Calculated properties

Crystal; System; Theory; Remark; Result
restructured form of amorphous Al₂O₃ with F; recoil ejection of AlF2 from the surface, outward-normal kick to the whole AlF₂ group incl. shared ligands, 4 Al-O and 2 F-Al bonds to the surface, Al 2.99 Å below the highest atom, 1.11 nm² cell, 0 K, one trajectory, 22.45 eV recoil; r2SCAN molecular dynamics; a learned potential made the glass; "normal kinetic energy of AlF₂ at 57.02 fs 7.24 eV; normal kinetic energy of AlF₂ at 69.46 fs 5.68 eV; normal kinetic energy of AlF₂ at 80.54 fs 4.76 eV; normal kinetic energy of AlF₂ at 95.97 fs 4.04 eV; normal kinetic energy of AlF₂ at 110.27 fs 3.74 eV; normal kinetic energy of AlF₂ at 124.94 fs 3.58 eV"
AlN(0001), with three F for every four top Al atoms; recoil ejection of AlF2 from the surface, kick along the outward normal to the group AlF2 as a whole with ligands that it shared with its neighbours, which has 3 Al-N and 2 F-Al bonds to the surface and whose Al lies 1.69 Å below the highest atom, 1.00 nm² cell at 0 K, one trajectory after a recoil of 18.94 eV; r2SCAN molecular dynamics; -; "normal kinetic energy of AlF₂ at 7.31 fs 16.28 eV; normal kinetic energy of AlF₂ at 15.2 fs 12.08 eV; normal kinetic energy of AlF₂ at 23.63 fs 8.94 eV; normal kinetic energy of AlF₂ at 35.3 fs 6.56 eV; normal kinetic energy of AlF₂ at 47.17 fs 5.00 eV; normal kinetic energy of AlF₂ at 60.28 fs 3.47 eV"